Within transition-state theory on optB88-vdW//r2SCAN+rVV10, the reaction N-H* + Hf(MeCp)2Me(OMe) → N-Hf(MeCp)2Me* + MeOH (Hf(MeCp)2Me(OMe) = methoxo(methyl)bis(methylcyclopentadienyl)hafnium) at a full inhibitor layer of butanal (bound by butanal → C4H8O*; 0.9 per nm²) on non-crystalline Si₃N₄ with 4.3 surface NH₂ and 4.3 surface NH per square nanometer (1.16 nm² periodic slab, gas held at 10 Pa) (remark: not checked against measurements; its edge-sharing tetrahedra may be unusually reactive; one patch of a glass that a learned potential made; the slab has a lower form; with estimated vibrations) is found to have a common logarithm of the forward reaction rate coefficient (per second, from the adsorbed state) at 250 °C of -1.1.

The reaction Hf(NMe2)4 → Hf(NMe2)3* + NMe2* (Hf(NMe2)4 = tetrakis(dimethylamido)hafnium) at a full inhibitor layer of 1-hexyne (bound by BuCCH → C6H9* + ½ H2; 6.3 per nm²), less one molecule per cell, on bare Ru(0001) (1.57 nm² cell, gas at 10 Pa) was studied in transition-state theory on optB88-vdW//r2SCAN+rVV10 (remark: not checked against measurements; from a constrained structure, not a true saddle; with estimated vibrations), where its common logarithm of the forward reaction rate coefficient (per second, from the adsorbed state) at 250 °C equals -46.6.

Within transition-state theory on ωB97M-V//r2SCAN+rVV10, the reaction Ru(acac)2(CO)2 → Ru(acac)2(CO)* + CO (Ru(acac)2(CO)2 = bis(acetylacetonato)dicarbonylruthenium) at a full inhibitor layer of acetic acid (bound by AcOH + OH* → C2H3O2* + H2O; 3.4 per nm²), less one molecule per cell, on amorphous SiO2 with 4.1 OH per nm² (1.45 nm² cell, gas at 10 Pa) (remark: not checked against measurements; one patch of a glass that a learned potential made; the slab has a lower form; with estimated vibrations) is found to have a common logarithm of the forward reaction rate coefficient (per second, from the adsorbed state) at 250 °C of -5.2.

Within transition-state theory on optB88-vdW//r2SCAN+rVV10, the reaction SiMe3(NEt2) → SiMe3* + NEt2* (SiMe3(NEt2) = (diethylamino)trimethylsilane) on a-Al₂O₃ with a surface OH coverage of 7.2 per nm² (1.11 nm² periodic slab, gas held at 10 Pa) (remark: r2SCAN+rVV10 missed its lab check on sticking probabilities; one patch of a glass that a learned potential made; the slab has a lower form; with estimated vibrations) is found to have a common logarithm of the forward reaction rate coefficient (per second, from the adsorbed state) at 250 °C of -5.0.

Within transition-state theory on HSE06-D3(BJ)//r2SCAN+rVV10, the reaction O-H* + HfCp(NMe2)3 → O-Hf(C5H5)(NMe2)2* + HNMe2 (HfCp(NMe2)3 = (cyclopentadienyl)tris(dimethylamido)hafnium) at a full inhibitor layer of isopropanol (bound by iPrOH + OH* → C3H7O* + H2O; 5.0 per nm²) on a-HfO₂ with a surface OH coverage of 6.7 per nm² (1.19 nm² periodic slab, gas held at 10 Pa) (remark: not checked against measurements; a surface atom is drawn up, over an unknown barrier; from a constrained structure, not a true saddle; one patch of a glass that a learned potential made; with estimated vibrations) is found to have a common logarithm of the forward reaction rate coefficient (per second, from the adsorbed state) at 250 °C of -55.2.

The reaction N-H* + SiMe3(NMe2) → N-SiMe3* + HNMe2 (SiMe3(NMe2) = (dimethylamino)trimethylsilane) on a-Si₂N₂O with NH₂, OH and NH surface densities of 1.7, 3.4 and 3.4 nm⁻² (1.18 nm² periodic slab, gas held at 10 Pa) was studied in transition-state theory on ωB97M-V//r2SCAN+rVV10 (remark: r2SCAN+rVV10 missed its lab check on sticking probabilities; its edge-sharing tetrahedra may be unusually reactive; one patch of a glass that a learned potential made; the slab has a lower form; with estimated vibrations), where its common logarithm of the forward reaction rate coefficient (per second, from the adsorbed state) at 250 °C equals -0.1.

The reaction PhPO3H2 → C6H6O3P* + H* (by C-H scission; PhPO3H2 = phenylphosphonic acid) on W(110) (clean surface) (1.13 nm² periodic slab, gas held at 10 Pa) was studied in transition-state theory on rev-vdW-DF2//r2SCAN+rVV10 (remark: this method missed its lab check on sticking probabilities; with estimated vibrations), where its common logarithm of the forward reaction rate coefficient (per second, from the adsorbed state) at 250 °C equals 5.2.

Within transition-state theory on rev-vdW-DF2//r2SCAN+rVV10, the reaction Ru(EtCp)2 → Ru(EtCp)* + EtCp* (Ru(EtCp)2 = bis(ethylcyclopentadienyl)ruthenium) at a full inhibitor layer of acetic acid (bound by AcOH → C2H3O* + O* + ½ H2; 3.9 per nm²) on Mo(110) (clean surface) (1.54 nm² periodic slab, gas held at 10 Pa) (remark: not checked against measurements; from a constrained structure, not a true saddle; the top may be a constrained point on the way into the layer; with estimated vibrations) is found to have a common logarithm of the forward reaction rate coefficient (per second, from the adsorbed state) at 250 °C of -10.1.